Computed values

formula, symmetry, case, theory, remark, result
AlN, -, In-for-Al substitution, DD-RSH-CAM, -, charge-state transition level (0/−2) referenced to the VBM 6.31 eV; charge-state transition level (0/−2) under the CBM 0.16 eV
orthorhombic ZnGeN₂(110) slab, Pna2₁, "top layer ZnN, then Zn", r2SCAN, -, occupied surface-state energy relative to the VBM 1.16 eV; unoccupied surface-state depth (Ec − Ess) 0.28 eV; direction-averaged surface stress (tensile positive) -0.8 N/m
stannite Cu2ZnSiTe4, I-42m, Zn on Si's site, r2SCAN+rVV10 with HSE06 band edges, further charges may be stable, no. of unpaired electrons for defect charge 0 0.00; no. of unpaired electrons for defect charge -1 1; no. of unpaired electrons for defect charge -2 0.00
K2CuCl4·2H2O, P42/mnm, "(101) surface, ending in H over Cl", r2SCAN, -, magnetic moment within the atomic spheres of the uppermost Cu atoms 0.67 μ_B